trigonal HfSSe (P3m1, #156), Se-site Cl, 1 of 9 replaced by PBE+D3(BJ) => substitutional energy -0.68 eV